Formula & System & Theory & Remark & out-of-plane component of the cation–anion relative polar displacement for cation layer 2 [angstrom] & out-of-plane component of the cation–anion relative polar displacement for cation layer 3 [angstrom] & out-of-plane component of the cation–anion relative polar displacement for cation layer 4 [angstrom] & out-of-plane component of the cation–anion relative polar displacement for cation layer 5 [angstrom] & out-of-plane component of the cation–anion relative polar displacement for cation layer 6 [angstrom] & out-of-plane component of the cation–anion relative polar displacement for cation layer 7 [angstrom] \\
\hline
MFM capacitor at V = 0 (film: Pca21 Hf0.5Zr0.5O2 (001), both electrodes: Mo (110)) & 8 cation planes thick, ordered alloy, bcc Mo strained to fit the film, abrupt single-domain model, polarization counted from cubic fluorite, with Zr in place of all the outermost cations at its top interface, polarized away from the top interface, planes counted from the interface that the polarization points away from & r²SCAN+rVV10 & not checked against measurements & 0.26 & 0.27 & 0.28 & 0.28 & 0.28 & 0.27 \\